Calculated properties

non-crystalline Si3N4 with 4.3 surface NH2 and 4.3 surface NH per square nanometer, tetrakis(dimethylamido)hafnium adsorbed on a full inhibitor layer of pinacolborane (bound by HBpin + H* → BC6H12O2* + H2; 1.7 per nm²), A = 1.16 nm² per cell by transition-state theory on ωB97M-V//r²SCAN+rVV10 (remark: not checked against measurements; one patch of a glass that a learned potential made; the slab has a lower form; with estimated vibrations) => Arrhenius desorption activation energy of the intact molecule at 250 °C 0.88 eV, log10(k_des/s⁻¹) for molecular desorption at 150 °C 8.6, log10(k_des/s⁻¹) for molecular desorption at 250 °C 10.7, log10(k_des/s⁻¹) for molecular desorption at 350 °C 12.0
bare Ru(0001), reaction C3H7ClSi* → C3H7* + ClSi* at a full inhibitor layer of trichloro(propyl)silane (bound by Si(nPr)Cl3 → SiC3H7Cl* + 2 Cl*; 1.3 per nm²), 1.57 nm² cell by transition-state theory on r²SCAN+rVV10 (remark: this method missed its lab check on layers' densities and losses; a higher saddle may lie on the way; an unconfirmed saddle; the product can fall back, so it assumes a further step that takes 1 s; the products may lie far above their lowest places; with estimated vibrations) => log10(r_net / s⁻¹) per site at 150 °C, competing reactions neglected -3.2, log10(r_net / s⁻¹) per site at 250 °C, competing reactions neglected -2.6, log10(r_net / s⁻¹) per site at 350 °C, competing reactions neglected -2.2, log10(r_net / s⁻¹) per site at 450 °C, competing reactions neglected -1.9
clean Cu(111), triethylaluminium adsorbed on a full inhibitor layer of butanethiol (bound by BuSH → C4H9S* + ½ H2; 6.1 per nm²), less one molecule per cell,, A = 1.48 nm² per cell by rev-vdW-DF2//r²SCAN+rVV10 (remark: not checked against measurements) => ΔE_ads for the molecularly adsorbed state (negative = stable) -0.60 eV
a-Al2O3 (7.2 OH/nm²), reaction GaCl3 → GaCl2* + Cl* at a full inhibitor layer of aniline (bound by aniline + OH* → C6H6N* + H2O; 4.5 per nm²), surface cell area 1.11 nm², p = 10 Pa by transition-state theory on rev-vdW-DF2//r²SCAN+rVV10 (remark: not checked against measurements; one patch of a glass that a learned potential made; the slab has a lower form; with estimated vibrations) => log10 k_fwd (k_fwd in s⁻¹, adsorbed reactant) at 250 °C 2.1
bare cubic TaN(100), distorted, reaction Mo(cht)(CO)3 → C10H7MoO3* + H* (by C-H scission, on the surface's metal atoms; Mo(cht)(CO)3 = tricarbonyl(cycloheptatriene)molybdenum), 1.54 nm² cell by optB88-vdW//r²SCAN+rVV10 (remark: r2SCAN+rVV10 missed its lab check on barriers; a structure isn't fully relaxed; its electronic state is in doubt; the ideal slab's distortion is peculiar to this cell) => saddle-point energy relative to the isolated reactants -2.43 eV
Si(100) (2×1) reconstructed surface with every dimer atom capped by one Cl, methoxo(methyl)bis(methylcyclopentadienyl)hafnium adsorbed, A = 1.18 nm² per cell by transition-state theory on HSE06-D3(BJ)//r²SCAN+rVV10 (remark: not checked against measurements) => log10(k_des/s⁻¹) for molecular desorption at 150 °C 11.5, log10(k_des/s⁻¹) for molecular desorption at 250 °C 12.8
hydroxyl-covered wurtzite ZnO(0001) (bridging OH coverage 5.6 nm⁻²), reaction Hf(NMe2)4 → Hf(NMe2)3* + NMe2* (Hf(NMe2)4 = tetrakis(dimethylamido)hafnium) at a full inhibitor layer of aniline (bound by aniline + OH* → C6H6N* + H2O; 4.9 per nm²), surface cell area 1.44 nm², p = 10 Pa by transition-state theory on r²SCAN+rVV10 (remark: not checked against measurements; from a constrained structure, not a true saddle; the polar slab has an unscreened field; with estimated vibrations) => lg(A/s⁻¹) for the forward reaction of the adsorbed reactant, T = 250 °C 7.7, log10 k_fwd (k_fwd in s⁻¹, adsorbed reactant) at 250 °C -67.0
clean W(110), reaction [C2H5O]* + Ru(tmm)(CO)3 → [C2H5O]Ru(tmm)(CO)2* + CO (Ru(tmm)(CO)3 = tricarbonyl(trimethylenemethane)ruthenium) at a full inhibitor layer of ethanol (bound by EtOH → C2H5O* + ½ H2; 6.7 per nm²), surface cell area 1.48 nm², p = 10 Pa by transition-state theory on rev-vdW-DF2//r²SCAN+rVV10 (remark: not checked against measurements; from a constrained structure, not a true saddle; the final products' energy is unknown; with estimated vibrations) => log10(r_net / s⁻¹) per site at 150 °C, competing reactions neglected -63.0, log10(r_net / s⁻¹) per site at 250 °C, competing reactions neglected -51.7, log10(r_net / s⁻¹) per site at 350 °C, competing reactions neglected -43.9
clean Co(0001), reaction RuCp2 → Ru(C5H5)* + C5H5* (RuCp2 = bis(cyclopentadienyl)ruthenium), A = 0.84 nm² per cell by RPBE//r²SCAN+rVV10 (remark: r2SCAN+rVV10 missed its lab check on barriers; a higher saddle may lie on the way; crowded by its periodic images) => saddle-point energy relative to the isolated reactants 1.80 eV
a-SiO2 (4.1 OH/nm²), reaction CCTBA → Co2(CO)5(C6H10)* + CO (CCTBA = dicobalt hexacarbonyl tert-butylacetylene), A = 1.45 nm² per cell by ωB97M-V//r²SCAN+rVV10 (remark: r2SCAN+rVV10 missed its lab check on barriers; an approximate top, which may be no true saddle; an unconfirmed saddle; its electronic state is in doubt; one patch of a glass that a learned potential made; the saddle may be that of another motion; the slab has a lower form) => saddle-point energy relative to the isolated reactants 0.32 eV
bare (001) face of TiSi2 in the C54 structure (Strukturbericht notation), reaction C5H4N* + H2O → pyridine + OH* at a full inhibitor layer of pyridine (bound by pyridine → C5H4N* + H*; 3.8 per nm²), surface cell area 1.57 nm², p = 10 Pa by transition-state theory on optB88-vdW//r²SCAN+rVV10 (remark: r2SCAN+rVV10 missed its lab check on layers' densities and losses; the slab has a lower form) => Arrhenius activation energy of the reaction from the adsorbed state at 250 °C 0.59 eV, log10 k_fwd (k_fwd in s⁻¹, adsorbed reactant) at 250 °C 7.7, lg of the reactive collision probability at the surface at 250 °C -5.7
clean Mo(110), MoCl5 adsorbed on a full inhibitor layer of (dimethylamino)dimethyl(octyl)silane (bound by SiMe2(nOct)(NMe2) → SiC12H28N* + ½ H2; 2.6 per nm²), A = 1.54 nm² per cell by transition-state theory on optB88-vdW//r²SCAN+rVV10 (remark: not checked against measurements; each molecule is taken to wait as the bound ion; the adsorbed precursor is ionized, so this holds only at about one per cell; with estimated vibrations) => Arrhenius desorption activation energy of the intact molecule at 400 °C 2.20 eV, log10(k_des/s⁻¹) for molecular desorption at 250 °C -4.3, log10(k_des/s⁻¹) for molecular desorption at 400 °C 0.4, log10(k_des/s⁻¹) for molecular desorption at 550 °C 3.4